LaAu2Al2 (space group P4/nmm, no. 129) by DFT-r2SCAN → unscreened free-carrier plasma energy ħω_p 4.88 eV, lowest bare plasma energy over all polarisations 3.70 eV, lowest plasmon energy ħω_pl 12.10 eV, LSPR quality factor −ε′/ε″ (λ = 633 nm) 0.25, opaque-surface solar absorptance α_sol 39 %, light transmittance τv of a 10 nm layer 30 %
Y2ScIn (space group Imm2, no. 44) by DFT-r2SCAN → unscreened free-carrier plasma energy ħω_p 2.94 eV, lowest bare plasma energy over all polarisations 2.51 eV, lowest plasmon energy ħω_pl 12.49 eV, opaque-surface solar absorptance α_sol 45 %, light transmittance τv of a 10 nm layer 26 %, spectral width of the indefinite-permittivity range 0.00 eV
Pd7CuAs2 (space group I4/mmm, no. 139) by DFT-r2SCAN → unscreened free-carrier plasma energy ħω_p 4.75 eV, lowest bare plasma energy over all polarisations 4.24 eV, LSPR quality factor −ε′/ε″ (λ = 633 nm) 0.27, opaque-surface solar absorptance α_sol 36 %, light transmittance τv of a 10 nm layer 29 %, spectral width of the indefinite-permittivity range 0.00 eV
Pd5AgZn4 (space group P4/mmm) by DFT-r2SCAN → unscreened free-carrier plasma energy ħω_p 6.82 eV, lowest bare plasma energy over all polarisations 6.26 eV, LSPR quality factor −ε′/ε″ (λ = 633 nm) 0.60, opaque-surface solar absorptance α_sol 32 %, light transmittance τv of a 10 nm layer 34 %, spectral width of the indefinite-permittivity range 0.00 eV